Simulation summary

Compound  Symmetry  Theory  Average volume per atom [Å³ per atom]
Rb-Ni-In compound RbNi2In9  P6/mmm  r2SCAN+rVV10  23.7
barium calcium vanadium oxide (BaCaV2O7)  Pnma  r2SCAN+U  15.1